Formula & Case & Functional & Remark & Configuration coordinate displacement ΔQ for the +2/+1 transition [amu^½ Å] & Largest atomic displacement between the +2 and +1 charge states [Å] \\
\hline
monoclinic hafnium dioxide & point defect B$_{i}$, net spin 1 μB at charge +2 and 0 μB at charge +1, in a metastable form at charge +2 & HSE06 hybrid DFT & one charge is never the lowest (negative U) & 2.83 & 0.18 \\